Calculated properties

Calculations on the first transition state in the aqueous cleavage of the Si-C bond of Si(OH)3-CH3 (a cluster model of a low-k organosilicate) by OH⁻ with N(CH3)4⁺ (3 further explicit waters, etchant at 1 mol/L, its parts already together, associative path; at this point: Si-O forms) with B3LYP-D4/C-PCM yield a r(Si–C_leaving) of 1.866 Å, a magnitude of the unstable-mode frequency of 187 cm⁻¹, a Si···O distance for the bond being formed of 2.336 Å and an entering group–reaction centre–leaving group angle of 83 deg.
With HSE06-D3(BJ) on r²SCAN+rVV10 geometries, we obtain for a bilayer of WSSe (Se-W-S from the bottom) on MoSSe (Se-Mo-S from the bottom) in AbA AcA stacking (stacking listed bottom to top, anions in uppercase, layers strained to a common in-plane lattice constant) (remark: not checked against measurements) a potential step (top vacuum minus bottom vacuum) of -1487.0 mV.
With r²SCAN + Boltzmann transport with electron-phonon scattering, we obtain for YCoC₂ (Amm2, No. 38) (c > b > a) (remark: this method missed its lab check on Hall coefficients for a constant mean free path; the functionals disagree on the Hall coefficient's sign) an ordinary RH (B ∥ a, B → 0, 295 K) of 4.29 ×10⁻¹⁰ m³/C, a weak-field ordinary Hall coefficient at 295 K with the magnetic field along the b axis of 3.04 ×10⁻¹⁰ m³/C, a normal Hall coefficient at 295 K in a weak magnetic field parallel to c (negative for n-type conduction) of -8.90 ×10⁻¹⁰ m³/C and a directionally averaged low-field Hall coefficient R0 at T = 295 K of -0.522 ×10⁻¹⁰ m³/C.
Calculations on MoOF4 adsorbed on a full inhibitor layer of acetic acid (bound by AcOH → C2H3O2* + ½ H2; 5.6 per nm²) on clean TiN (100) facet (surface cell area 1.78 nm², p = 10 Pa) with transition-state theory on r²SCAN+rVV10 (remark: not checked against measurements; each molecule is taken to wait as the bound ion; its electronic state is in doubt; the adsorbed precursor is ionized, so this holds only at about one per cell; with estimated vibrations) yield a lg θeq for molecular adsorption at 400 °C, with no reactions considered of -2.5.
Calculations on gaseous Ru(CO)3(NCMe) (name: (acetonitrile)tricarbonylruthenium) with ωB97M-V without VV10//ωB97X-D3(BJ) (remark: not checked against measurements) yield a mean static electronic polarizability ⟨α⟩ of 18.5 Å3.
Calculations on the reactant complex of the gas-phase ligand exchange SiH3N(CH3)2 + Zn(C2H5)2 → SiH2(CH2CH3)(N(CH3)2) + ZnH(C2H5) (spin singlet) with ωB97M-V//ωB97X-D3(BJ) (remark: not checked against measurements) yield a H − H(separated reactants) at 298 K of -31.6 kJ mol⁻¹.
With rev-vdW-DF2, we obtain for the surface reaction SiICH₂CHCH₂(a) → CH₂CHCH₂(a) + SiI(a) on Si-terminated MnP-structured RhSi(011) (axes b < a < c) (remark: this method missed its lab check) a forward activation barrier from the adsorbed reactant of 0.91 eV.
Calculations on the reaction SiH2F* → SiH2* + F* on Ru(0001) with optB88-vdW//rev-vdW-DF2 (remark: the same calculation in rev-vdW-DF2 missed its lab check) yield a forward activation barrier from the adsorbed reactant of 1.36 eV.
Calculations on SiMe3(NHSiMe3) adsorbed on amorphous Al2O3 with 7.2 OH per nm² (molecular adsorption, coverage 0.45 nm⁻²) with r²SCAN+rVV10 (remark: one small patch, and a learned potential made the glass; the surface is metastable, as it has a lower form) yield an E_def(surface) of 0.09 eV, an adsorbate deformation energy of 0.12 eV, an interaction energy of the deformed adsorbate and surface of -1.29 eV and a nonlocal vdW term of the adsorption energy of -0.57 eV.
With ωB97M-V/SMD//B3LYP-D4 with no outer waters, we obtain for the [SbCl₅]²⁻ anion in water (square pyramidal, singlet) an IAO net charge q(Sb) of 1.20 e and a mean IAO charge of the coordinated chlorine atoms of -0.64 e.
Calculations on the third intermediate in the aqueous cleavage of the Zr-O bond of ZrF3-OZr(OH)3 (a cluster model of ZrO2) by H2O2 (keeping its O-O bond) (3 further explicit waters, etchant at 1 mol/L, a path on which the metal first binds the new group; at this point: with the bond whole and a new group other than water on the metal) with B3LYP-D4/C-PCM yield a r(Zr–O_leaving) of 2.172 Å.
With transition-state theory on rev-vdW-DF2//r²SCAN+rVV10, we obtain for the etch step *Hf + *OH + HF(g) → *Hf-F + H2O(g) (HF turning OH into H2O; once the site has reacted with 1 HF) on adsorbate-free m-HfO₂(001) (cell area 1.06 nm²) (remark: not checked against measurements; a lower path may exist; the products lie above the transition state; the surface is metastable, as it has a lower form) a log10(rate/s⁻¹) per free site, from the gas at 1 Torr and 250 °C of 3.3, a log10(rate/s⁻¹) per free site, from the gas at 1 Torr and 600 °C of 3.0, a lg(k/s⁻¹) at 25 °C, reactant already adsorbed of 3.5, a lg(k/s⁻¹) at 250 °C, reactant already adsorbed of 7.5 and a lg(k/s⁻¹) at 600 °C, reactant already adsorbed of 9.7.
Calculations on the band of the Mo-O stretch of OH bonded to Mo and Zn (mixed with the skeletal bend at Zn bonded to four O; bend of OH bonded to three Zn; one mode per cell) at the reacting site after the step O-H* + MoO2Cl2 → O-MoO2Cl* + HCl on (0001) facet of hexagonal wurtzite ZnO hydroxylated to 5.6 bridging OH sites per nm² (simulation cell of 1.1 nm²) with r²SCAN+rVV10 (remark: the slab has an unscreened polarization field; the product may have lower forms) yield an average length of the bonds undergoing the stretching vibration of 2.041 Å, a longitudinal interatomic force constant (Cartesian IFC) of the bond of 8.6 eV/Å² and an assigned motion's contribution to the vibrational band of 38 %.
With HSE06 on r²SCAN+rVV10 geometries, we obtain for V-doped polar orthorhombic (Pca2_1) ZrO₂ with V on 12.5% of the cation sites and compensating vacancies on 3.12% of the cation sites (fully relaxed, one Zr₂₇V₄O₆₄ SQS, uniform switching through the tetragonal P4_2/nmc structure) (remark: not checked against measurements; the tetragonal structure is distorted) a switching barrier Eb of 78.2 meV per formula unit.
With LAK, we obtain for YCoAl₂ (Cmcm, No. 63) (r²SCAN geometry, a < c < b setting) a ⟨vF⟩ of 3.76 ×10⁵ m/s.
With LAK on r²SCAN geometries, we obtain for the undissociated basal screw dislocation in InN (P6₃mc, No. 186) (Burgers vector 1/3⟨11-20⟩, line along ⟨11-20⟩, core structure: shuffle set, in the middle of a six-membered ring, dipole array with cores 17 Å apart) (remark: the same calculation in HSE06 missed its lab check; the cell has little or no gap, so it may not be converged) a HOMO position above bulk Ev, bulk bandgap 0.23 eV of 0.10 eV and a LUMO energy above the bulk valence-band edge, with a bulk bandgap of 0.23 eV of 0.16 eV.
With LAK on r²SCAN geometries, we obtain for a Ga atom (with a share of the trapped electrons; neighbours O at 1.86, 1.89 and 1.94 Å; nearest metal In at 2.69 Å; 1.48 Å from the defect) at an O vacancy holding one H (charge -1; as H on metal; the missing O was bonded to 1 In, 1 Ga and 2 Zn; nearest metals Ga at 1.5 Å, In at 1.9 Å, Zn at 2.2 Å, In at 3.0 Å and In at 3.6 Å) in amorphous In-Ga-Zn oxide (In:Ga:Zn = 2:1:2) (remark: such values missed their lab check; a learned potential made the glass; metals trap two of the electrons, and in HSE06 such forms are almost never as stable as charge +1; the sign means little, as η is near 1) a ⁷¹Ga quadrupole coupling constant (C_Q) of -16.8 MHz and a quadrupole asymmetry parameter η of 0.83.
Calculations on Rh single atom + V_S(top) in free-standing 1T-ZrS₂ monolayer with rev-vdW-DF2 on r²SCAN+rVV10 geometries (remark: the same calculation in r2SCAN+rVV10 missed its lab check) yield an E_sheet + E_free atom − E_sheet+atom at the most stable site of 5.91 eV, a saddle-point energy for passing through, measured from the free-atom limit of -4.18 eV, an energy relative to an adatom on the pristine sheet at its deepest site of -0.96 eV and an ETS for penetration vs. adatom on the pristine sheet of 0.77 eV.
With DD-RSH-CAM, we obtain for a Si atom occupying an As lattice site in As₂Se₃ (C2/m, No. 12) (4i lattice site, nearest-neighbour shell of 6 Se atoms, mean separation 2.68 Å) (remark: a less sure level; this method missed its lab check) a (+/0) donor level above the valence band of 0.90 eV and a (+/0) donor level below the conduction band of 0.04 eV.
Calculations on Ge–H cleavage of GeF₃-H by F⁻ (in water) (3 added explicit waters, c(etchant) = 1 mol/L, associative path instead of the lowest path located) with ωB97M-V/C-PCM//B3LYP-D4 (remark: this method missed its lab check; rough, as a constrained structure stands in for a saddle; ωB97M-V's barriers for Ge and SiGe are far above those from measured etch rates) yield a free energy of activation ΔG_act (25 °C, max. rise from reactants or any prior minimum) of 102.0 kJ mol⁻¹.
Calculations on the gas-phase reaction AlCl2(OSiH3) → AlCl(OSiH3) + Cl with a collision-limit estimate on PBE0-D3(BJ) (remark: not checked against measurements) yield a log₁₀ of the upper-bound high-pressure-limit rate coefficient in s⁻¹ at 200 °C of -34.9, a log₁₀ of the upper-bound high-pressure-limit rate coefficient in s⁻¹ at 300 °C of -25.8 and a log₁₀ of the upper-bound high-pressure-limit rate coefficient in s⁻¹ at 400 °C of -19.4.
With scalar-relativistic r²SCAN, we obtain for an isolated pair of neutral Kr and Sr atoms (lowest electronic state found, relative to the separate atoms) (remark: not checked against measurements) an interaction energy at a separation of 0.7 Å of 686.8 eV, an interaction energy at a separation of 0.8 Å of 433.0 eV, an interaction energy at a separation of 0.9 Å of 287.7 eV, an interaction energy at a separation of 1 Å of 196.4 eV, an interaction energy at a separation of 1.1 Å of 136.2 eV and an interaction energy at a separation of 1.2 Å of 95.99 eV.
Calculations on an O atom (bonded to 1 In, 1 Ga and 1 Zn at 1.83 to 2.25 Å) in amorphous InGaZnO4 (defect-free, quenched sample 5) with LAK on r²SCAN geometries (remark: such values missed their lab check; a learned potential made the glass) yield an electric quadrupole coupling constant C_Q of the O-17 nucleus of 5.48 MHz.
With ωB97M-V//ωB97X-D3(BJ), we obtain for the dissociation of TaCl₄(OSiH₃)⁻ into TaCl₃(OSiH₃)⁻ and Cl in the gas phase (remark: not checked against measurements; far from the other functionals; spin-contaminated) a D(0 K) of 4.43 eV.